Simulation summary

* β-gallium sesquioxide, complex formed by a substitutional Li impurity at the Ga site and a substitutional Zr impurity at the Ga site, charge +1, spin 1, on the Ga site with 4 O at a mean 1.84 Å and the Ga site with 6 O at a mean 2.00 Å, about C1 symmetry, nucleus: Li with 4 O at 1.82 to 1.95 Å, part of the defect, 1.95 Å from the atom with the most spin: PBEsol on HSE06 geometries ⁷Li isotropic hyperfine coupling constant -2.73 MHz, lithium-7 axial hyperfine parameter (A∥ − a_iso)/2 -1.07 MHz, ⁷Li quadrupole coupling constant (QCC) 0.10 MHz, net spin within the atom's Voronoi cell -0.005 electrons